At the DFT-LDA level, the ordered Si$_{0.5}$Sn$_{0.5}$ (001) surface (I2$_{1}$3) (film thickness: 3.6 Å, termination: H) shows an electron affinity χ of 3.3 eV.
At the r2SCAN+D3(BJ)-ATM level, As substituting for Si in NbSiSe (P4/nmm) (1 in 8) shows a ΔE$_{sub}$ of 0.7 eV.
At the HSE06+D3 level, an atomically thin sheet of ScBr$_{3}$ (scandium bromide) (R$\bar{3}$) (4 layers thick) (remark: doubtful: the cell may not be fully relaxed) shows an ionization potential (IP) of 8.1 eV.
According to r2SCAN+D3(BJ)-ATM, Rh substituting for In in chalcopyrite CuInS2 (I-42d) (1 in 8) has a calculated E$_{gap}$ (HOMO-LUMO) of 0.000 eV.
According to SevenNet-l3i5 (machine-learned potential), a neutral vacant Cs site in Cs$_{2}$TcCl$_{4}$I$_{2}$ (I4/mmm) (36-atom supercell, elemental reference states) has an energy of formation of 3.6 eV.
According to DFT-LDA, the NiCu$_{3}$ (11$\bar{2}$0) surface (P$\bar{6}$m2) (film 6.2 angstroms in thickness) has an electronic DOS in a window of about ±0.2 eV centered on the Fermi energy of 0.692 states/eV per atom, a spin polarization near the Fermi level of -19.33 % and a largest local spin magnetic moment μ$_{spin}$ of 0.263 μB.
According to HSE, S substituting for O (site 1 of 2) in Ba2SrO3 (Fddd) (1 in 12) has a calculated largest energy gap near the Fermi level of 3.736 eV and a calculated E$_{gap}$ (HOMO-LUMO) of 3.736 eV.
According to r²SCAN, a neutral C self-interstitial in Zr$_{8}$C$_{3}$N$_{2}$ (C2/m) (supercell size: 26 atoms) has a max. displacement of host atoms of 0.097 angstrom.
According to GGA-PBEsol, Na4GaI5 (C2/m) has an isotropic aggregate V$_{S}$ of 1.497 km s⁻¹ and an elastic Debye temperature θ$_{D}$ of 154.8 K.
At the GGA-PBEsol level, an In substitutional on Ag (next to 12 Ag) in Ag$_{2}$Al (P4/nmm) (1 out of 16) (remark: doubtful) shows an electronic DOS in a window of about ±0.4 eV centered on the Fermi energy of 0.344 states/eV per atom.
At the GGA-PBEsol level, Sb substituting for S (site 1 of 3) in monoclinic Ga2S3 (Cc) (1 in 24) shows a calculated largest energy gap near the Fermi level of 1.060 eV and a calculated E$_{gap}$ (HOMO-LUMO) of 0.000 eV. As measured, undoped Ga2S3 (Cc) has a band gap of 3.2 eV.
According to GGA-PBEsol, SrCa$_{2}$Ir (Cmcm) has a volume per atom of 30 Å³ per atom.
According to r²SCAN, SrRuSb$_{2}$ (P4/nmm) has a length of lattice vector a of 4.401 angstrom, a lattice parameter c of 11.02 angstrom, a crystal density of 6.724 g cm⁻³, a mean distance to the closest neighbouring atom of 2.931 angstrom and a min. internuclear distance of 2.596 angstrom.
According to r²SCAN, the Ca$_{2}$Ni$_{2}$Ga$_{3}$ (100) surface (C2/m) (film 13.4 angstroms in thickness) has a work function of 3.2 eV.
According to SCAN+rVV10, m-zirconia has a calculated largest energy gap near the Fermi level of 4.115 eV and a calculated E$_{gap}$ (HOMO-LUMO) of 4.115 eV. Measurements on ZrO2 (P21/c) find a band gap of 5.83 eV (monoclinic, direct).
According to revPBE0, YInAlN$_{3}$ (P2$_{1}$) has a calculated largest energy gap near the Fermi level of 3.885 eV and a calculated E$_{gap}$ (HOMO-LUMO) of 3.885 eV.
According to HSE, the CoAu$_{2}$CuSn$_{4}$ (11$\bar{2}$0) surface (P3m1) (film 6.2 angstroms in thickness) (remark: doubtful: it includes the strain energy of another functional's geometry) has an E$_{surf}$ of 1.0 J m-2.
According to GGA-PBEsol, CsPdBr$_{3}$ (C2/m) has a lowest ω$_{opt}$(Γ) (< 0 if imaginary) of 22.77 cm⁻¹.
At the HSE level, In$_{2}$AlPAs$_{2}$ (P$\bar{3}$m1) shows a calculated electronic band gap of 0.0 eV.
According to PET-OMat-S (machine-learned potential), the Pt$_{2}$NiCu$_{3}$ (110) surface (C2/m) (film 10.1 angstroms in thickness) has an E$_{surf}$ of 2.0 J m-2.
At the WC level, a Ni substitutional on Al in purple plague (AuAl$_{2}$) (1 out of 16) (remark: doubtful: it includes the strain energy of another functional's geometry) shows a ΔE$_{sub}$ of 1.3 eV.
At the HSE level, InSnBi (P3m1) shows an electronic DOS in a window of about ±0.4 eV centered on the Fermi energy of 0.475 states/eV per atom.
According to SevenNet-0 (machine-learned potential), the (10-10) surface of Mg3Pt2PdGa3 (P-62m) (6.0 Å film) has an E$_{surf}$ of 1.2 J m-2.
According to OFR2, Sr2CaRuO6 (Fm-3m) (remark: not the ground state) has a ΔE$_{f}$ of -2.3 eV per atom.
At the GGA-PBEsol level, a neutral Ti vacancy in TiPdNi4 (F-43m) (24-atom cell) shows an electronic DOS in a window of about ±0.4 eV centered on the Fermi energy of 1.378 states/eV per atom.
At the HSE level, Bi substituting for Te (site 2 of 3) in Zn4STe3 (P3m1) (1 in 12) (remark: doubtful) shows a calculated largest energy gap near the Fermi level of 0.715 eV, a M$_{tot}$ per cell of 0.000 μB and a largest local spin magnetic moment μ$_{spin}$ of 0.000 μB.
According to SOGGA, the LiCo$_{6}$Ge$_{6}$ (10$\bar{1}$1) surface (P6/mmm) (film 7.5 angstroms in thickness) has an electronic DOS in a window of about ±0.2 eV centered on the Fermi energy of 0.809 states/eV per atom.
According to rVV10, Ge$_{2}$MgSb$_{7}$Te$_{14}$ (Cm) (long dopant–dopant distance) (remark: doubtful: the reference from which the result counts may be unsound) has a pair interaction energy (negative = attractive) of 0.083 eV.
At the r²SCAN level, a neutral H interstitial defect in Ta$_{3}$Mo$_{5}$ (Im$\bar{3}$m) (supercell size: 32 atoms, chemical potential limit: Ta-rich) shows an energy of formation of 0.1 eV.
According to r²SCAN, the Ti$_{2}$Ni$_{3}$ (001) surface (Cmcm) (film 8.5 angstroms in thickness) has a work function of 4.3 eV.
According to r2SCAN+SOC, Cu substituting for Ag (14-fold site) in SrAg6Sn2 (P4/mmm) (1 in 24) has an electronic DOS in a window of about ±0.4 eV centered on the Fermi energy of 0.279 states/eV per atom.
At the rVV10 level, a neutral vacant S site (site 2 of 3) in ordered HfS$_{0.75}$SeTe$_{0.25}$ (Pm) (24-atom supercell, elemental reference states) shows an energy of formation of 4.3 eV.